First-principles data

crystal & symmetry & case & functional & remark & energy of formation [eV/atom] \\
\hline
Sc3GeN & Pm-3m & - & r²SCAN+SOC & - & -1.31 \\
C6HBr2N3O6 & C2 & - & rVV10 & - & -0.11 \\
Cu2GeSeS2 & Cc & - & AM05 & doubtful: it includes the strain energy of another functional's geometry & -0.26 \\
ReMnB8 & P2/m & - & LDA & doubtful: it includes the strain energy of another functional's geometry & -0.20 \\
Al4SnSb2Se & I-42m & - & MACE-MPA-0 (machine-learned potential) & - & -0.18 \\
In8Sb2AsP3 & Pm & - & PET-MAD-S 1.6 (machine-learned potential) & - & -0.09 \\
Lu3Fe2Co6Ni & R-3m & - & WC & doubtful: it includes the strain energy of another functional's geometry & -0.23 \\
SnNbZrS6 & Cm & - & PET-MAD-S 1.6 (machine-learned potential) & doubtful: it includes the strain energy of another functional's geometry & -1.14 \\
ordered Cd0.25Mg0.75O & R-3m & - & PBEsol & - & -2.35 \\
Ag3Na2FrSb2 & R-3m & - & PBEsol & - & -0.26 \\
Cu2InSn & Pmmn & started as Pmmn & PBEsol & - & -0.02 \\
SnCoIn2 & F-43m & - & PBEsol & - & 0.46 \\
SnKAs & P63mc & - & r2SCAN & - & -0.50 \\
SnIn7Ba2 & P-4m2 & - & optPBE-vdW & - & -0.37 \\
Pt6TiAg & P4/mmm & - & PBEsol & - & -0.47 \\
PtSrCl6 & R-3m & - & rVV10 & - & -1.37 \\
ordered InP0.875Sb0.125 & P-4m2 & - & r2SCAN & - & -0.34 \\
ordered Mg0.4Zn0.6O & Imm2 & - & revTPSS & doubtful: it includes the strain energy of another functional's geometry & -1.88 \\
AlZn4Zr5 & P4/mmm & - & r2SCAN & - & -0.34 \\
YO2 & Fm-3m & - & r2SCAN & - & -2.95 \\
CoMnGe & P-62m & - & MS-PBEl & doubtful: it includes the strain energy of another functional's geometry & -0.30 \\
YGeNO2 & I212121 & - & PBEsol & - & -1.95 \\
NiPtMoNb & Pmmm & - & MACE-MPA-0 (machine-learned potential) & - & -0.31 \\
Mo2V12SiGe & Fm-3 & - & vdW-DF2 & - & -0.10 \\